crystal, case, theory, Cu–N(amine) bond length [angstrom], Cu–O(carboxyl) distance [angstrom], copper–water bond length [angstrom]
[Cu(C2H4NO2)(H2O)] in water, "distorted T-shaped, singlet, ligand bound by 1 amine N and 1 carboxyl O; ligand, in any protonation state: glycinate", B3LYP-D4/C-PCM with no outer waters, 1.974, 2.246, 1.963